orthorhombic Al5IrTi2 (C222) by HSE → computed VBM–CBM gap 0.00 eV
orthorhombic GaIn4As5 (Imm2), -3% uniaxial strain along [100], other dimensions held by r²SCAN → average nearest-neighbor distance 2.542 angstrom, shortest As nearest-neighbour distance 2.447 angstrom, largest As–ligand distance in the first coordination shell 2.632 angstrom